Computed values

We ran hybrid DFT (HSE06) on CaLaGa4 (F-43m) and found that its computed band gap is 0.00 eV.
When trigonal ZrTiSnS6 (No. 156) is calculated with DFT (LDA), the computed band gap is 0.38 eV.